Formula; Case; Functional; Remark; ⁶⁷Zn isotropic hf coupling [MHz]; ⁶⁷Zn hyperfine coupling Axx (smallest-magnitude principal value) [MHz]; Zinc-67 principal hyperfine parameter A of intermediate magnitude [MHz]; ⁶⁷Zn hyperfine principal value (largest in magnitude) [MHz]
low-density a-InGaZnO₄ model with ρ = 5.53 g·cm⁻³; "Zn atom (neighbours O at 1.91, 1.92 and 2.01 Å; H at 1.77 Å; nearest metal Zn at 3.13 Å; 1.77 Å from the defect) at an O vacancy holding two H (charge +1; as two H on metals; the missing O was bonded to 1 Ga and 2 Zn; nearest metals Zn at 1.8 Å, Ga at 2.2 Å, Zn at 2.5 Å, Zn at 3.3 Å and Ga at 3.7 Å)"; DFT-r2SCAN; "a learned potential made the glass; the structure isn't a minimum in HSE06; the isotropic part lacks core polarization; this form is never the stable one in HSE06"; -33.0; -21.2; -32.6; -45.2
amorphous Ga-Zn oxide (Ga:Zn = 1:5); "Zn atom (neighbours O at 1.88, 1.92, 1.99 and 2.20 Å; nearest metal Zn at 2.62 Å; 4.67 Å from the defect) at an O vacancy (charge +1; the missing O was bonded to 5 Zn; nearest metals Zn at 2.2 Å, Zn at 2.2 Å, Zn at 2.3 Å, Zn at 2.4 Å and Zn at 2.7 Å)"; LAK on r²SCAN geometries; "not checked against measurements; a learned potential made the glass; it may ionize in a larger cell; the isotropic part lacks core polarization; this form is never the stable one in HSE06"; 12.3; 11.3; 11.7; 13.9